With r2SCAN+SOC, we obtain for Si substituting for P (site 1 of 5) in In3Ga5P8 (Amm2) (1 in 16) (remark: doubtful) a substitution energy E$_{sub}$ of 1.85 eV.